Calculated properties

Within r2SCAN+rVV10, Sn3Te2S10 (space group C2/m) (remark: with spin-orbit coupling) is found to have an energy above competing phases of 51 meV/atom. Within r2SCAN+U+rVV10, MoBr3 (space group Fddd) is found to have an energy above competing phases of -299 meV/atom. B₂MoO₆ (space group P1) was studied in DFT (r2SCAN), where its energy above competing phases equals 41 meV/atom. CoF₇NiSc (space group P2₁/c) was studied in r2SCAN+U, where its energy above competing phases equals 19 meV/atom. Within DFT (r2SCAN), AlCFe₃ (space group R3̄m) is found to have an energy above competing phases of 118 meV/atom and a states at Fermi level of 0.64 per eV per atom. Within r2SCAN+rVV10, O₃SScTa (space group C2/m) is found to have an energy above competing phases of 67 meV/atom. Within DFT (r2SCAN), IrMnRuSi (space group F4̄3m) is found to have an energy above competing phases of 10 meV/atom. Within DFT (r2SCAN), B₆W (space group R3̄m) is found to have an energy above competing phases of 85 meV/atom, a cohesive energy of 6.54 eV/atom and a states at Fermi level of 0.20 per eV per atom. Ba₃Ge₂Sn₄ (space group P3̄m1) was studied in DFT (r2SCAN), where its energy above competing phases equals 21 meV/atom and its cohesive energy equals 3.64 eV/atom. AlGeSe (space group P-3m1) was studied in r2SCAN+rVV10, where its energy above competing phases equals 11 meV/atom. Within DFT (r2SCAN), BiGa₅Ge₂ (space group R3̄m) is found to have an energy above competing phases of 52 meV/atom, a cohesive energy of 2.98 eV/atom and a states at Fermi level of 0.02 per eV per atom. Si₃W₇ (space group P4/nmm) was studied in DFT (r2SCAN), where its energy above competing phases equals 5 meV/atom and its states at Fermi level equals 0.33 per eV per atom. BiGeO₅Sn (space group P1) was studied in r2SCAN+rVV10, where its energy above competing phases equals 98 meV/atom and its cohesive energy equals 4.68 eV/atom. Within DFT (r2SCAN), Li3GeS2 (space group R-3m) is found to have an energy above competing phases of 34 meV/atom. BeNiO₄Sc (space group Pnma) was studied in r2SCAN+U, where its energy above competing phases equals 35 meV/atom. LaNb3Ga2B4 (space group P2/c) was studied in DFT (r2SCAN), where its energy above competing phases equals 43 meV/atom. Co3O2(TeO3) (space group P-1) was studied in r2SCAN+U+rVV10, where its energy above competing phases equals 53 meV/atom. Within DFT (r2SCAN), WMn2B4 (space group Immm) (remark: with spin-orbit coupling) is found to have an energy above competing phases of 43 meV/atom. Fe2Pd4SeS3 (space group Cm) was studied in DFT (r2SCAN), where its energy above competing phases equals 119 meV/atom and its states at Fermi level equals 0.24 per eV per atom. Y₂Mn₂Cm₂O₅Te₂F₂ (space group C2) was studied in DFT (r2SCAN), where its energy above competing phases equals 110 meV/atom. Fe₃MoO₆ (space group R3̄) was studied in r2SCAN+U, where its energy above competing phases equals 68 meV/atom. NbNi₂Si (space group Pmn2₁) was studied in DFT (r2SCAN), where its energy above competing phases equals 79 meV/atom and its states at Fermi level equals 0.65 per eV per atom. CoSn2O2F3 (space group P21/c) was studied in r2SCAN+U+rVV10, where its energy above competing phases equals 56 meV/atom. Within r2SCAN+rVV10, (ClO2F)(ClO3F) (space group P212121) is found to have an energy above competing phases of 46 meV/atom.